monoclinic Ge5Si [C2/m, No. 12], substitutional P on the Si site (P_Si), substitution level 1/6 by HSE06 => calculated maximum bandgap in the neighbourhood of the Fermi energy 0.730 eV, calculated HOMO-LUMO gap 0.000 eV
CaNiIn4 [Cmcm], (110) surface, 4.2 Å film by HSE06 => calculated band gap 0.00 eV
tetragonal Sr2MgIr4Ge3 [P-4m2, No. 115] by LDA => near-Fermi-level density of states (DOS, window half-width ≈ 0.4 eV) 0.379 states/eV per atom
tetragonal IrCo2Ni2Al5(110) surface [P4mm, No. 99], 8.2 Å slab by r2SCAN => net magnetization 0.14 Bohr magnetons per atom
monoclinic Zr4ZnIn(110) surface [C2/m, No. 12], 7.2 Å slab by r2SCAN => near-Fermi-level density of states (DOS, window half-width ≈ 0.2 eV) 0.835 states/eV per atom
tetragonal ReOCl4 [I4, No. 79] by PBEsol+SOC (remark: doubtful: the moment doesn't fit the electron count, so bands are partly filled on this k-mesh) => maximum site-projected spin moment 0.640 μ_B, largest orbital moment magnitude on any atom 0.049 μ_B
monoclinic In2Ge2O7, substitutional Cu on the Ge site (Cu_Ge), substitution level 1/6 by WC (remark: doubtful: it includes the strain energy of another functional's geometry) => substitution energy 6.19 eV
triclinic Re2SeTe3 [P-1, No. 2] by SevenNet-0+D3(BJ) (machine-learned potential) => formation enthalpy -0.21 eV per atom
tetragonal SrHfPt [P4/nmm, No. 129] by r2SCAN => volume per atom 27.1 Å³ per atom
tetragonal KNaSmNbO5(100) surface [P4/nmm, No. 129], 11.3 Å slab by MACE-MPA-0 (machine-learned potential) => E_surf 0.72 J m⁻²
monoclinic Ta6Ru5Rh [C2/m, No. 12] by PET-OMAD-S (machine-learned potential) => formation enthalpy -0.37 eV per atom
monoclinic Ta11Mo5 [Pm, No. 6], neutral Mo on the Ta site (Mo_Ta) (site 2 of 8), 32-site supercell by HSE12s => near-Fermi-level density of states (DOS, window half-width ≈ 0.4 eV) 0.858 states/eV per atom
trigonal Zr3RuRh2(10-10) surface [P-3m1, No. 164], 4.0 Å slab by rMS-RPBEl => electron work function 3.31 eV
trigonal LaPtSbO6 [P312, No. 149] by PBEsol => G_VRH 52.02 GPa, modulus of elasticity (Hill average) 139.6 GPa, elastic stiffness constant C11 245.6 GPa, elastic stiffness constant C12 139.4 GPa, elastic stiffness constant C13 108.2 GPa
orthorhombic Cu2ZnGeS2Te2 [Fmm2, No. 42], neutral Zn on the Ge site (Zn_Ge), 32-site supercell by r2SCAN => near-Fermi-level density of states (DOS, window half-width ≈ 0.4 eV) 0.266 states/eV per atom
trigonal Sr2NiF6 [P-3m1, No. 164] by DD-PBE0 => maximum site-projected spin moment 1.821 μ_B
cubic PoSe3 [Im-3m, No. 229] by HSE06 (remark: doubtful) => enthalpy of mixing ΔH_mix with respect to pure Pm-3m polonium and Pm-3m selenium 13.99 meV/atom
orthorhombic Mg2MnSe3 [Imm2, No. 44] by LDA (remark: not the ground state) => calculated band gap 1.25 eV
monoclinic Ta3NbV(100) surface [C2/m, No. 12], 19.8 Å slab by r2SCAN => near-Fermi-level density of states (DOS, window half-width ≈ 0.2 eV) 1.380 states/eV per atom
rhombohedral Mg2Pd3Sn2(11-20) surface [R3m, No. 160], 9.0 Å slab by HSE06 => near-Fermi-level density of states (DOS, window half-width ≈ 0.2 eV) 0.344 states/eV per atom
orthorhombic TiClI2 [Ama2, No. 40], substitutional Hf on the Ti site (Hf_Ti), substitution level 1/8 by rVV10 (remark: doubtful) => substitution energy -0.41 eV
wolframite-type MgWO4 [P2/c], Sc substituting for Mg, 1 in 4 by r2SCAN+rVV10 => M_tot per cell 1 μ_B, maximum site-projected spin moment 0.268 μ_B
rhombohedral NaTmS2 [R-3m, No. 166] by LDA+U => near-Fermi-level density of states (DOS, window half-width ≈ 0.4 eV) 0.894 states/eV per atom, spin polarization near the Fermi level -55.81 %, maximum site-projected spin moment 1.567 μ_B
monoclinic Hg2Mg3STe3Se [Pm, No. 6] by MACE-MPA-0 (machine-learned potential) => volume per atom 32.1 Å³ per atom
ScPdNiGa [F-43m], neutral Sc-on-Pd antisite, 32-atom cell by PBEsol => near-Fermi-level density of states (DOS, window half-width ≈ 0.4 eV) 0.621 states/eV per atom
trigonal SrGaSiH(11-20) surface [P3m1, No. 156], 6.2 Å slab by PBEsol => E_surf 0.96 J m⁻²
tetragonal LuAgTe2(100) surface [P-421m, No. 113], 10.3 Å slab by AM05 => ionization potential 5.17 eV
tetragonal BaSr2Hf3O9 [P4/mmm, No. 123], substitutional Y on the Hf site (Y_Hf) (site 1 of 2), substitution level 1/6 by r2SCAN+D3(BJ) => M_tot per cell 0.950 μ_B, maximum site-projected spin moment 0.104 μ_B
In7AlAs8 [Pmm2], Si substituting for As (site 5 of 6), 6.25% Si by vdW-DF3-opt2 => calculated HOMO-LUMO gap 0.000 eV
AgInSeTe [Cc], (010) surface, 8.8 Å film by WC => ionization potential 5.24 eV
trigonal BaPdSbO6(11-20) surface [P312, No. 149], 7.9 Å slab by PBEsol => near-Fermi-level density of states (DOS, window half-width ≈ 0.2 eV) 0.828 states/eV per atom
CsNa2F3 [Immm], (010) surface, 9.1 Å film by HSE06 => E_surf 0.27 J m⁻²